Simulation summary

When Au3NiCu4Sn4 in Amm2 is calculated with DFT (PBEsol), the density is 11.26 g/cm³, the mean distance to the nearest neighbour is 2.595 Å, the lattice constant a is 5.644 Å, the lattice constant b is 5.621 Å, the lattice constant c is 12.82 Å and the mean distance from the Ni site to its 10 nearest neighbours is 2.725 Å.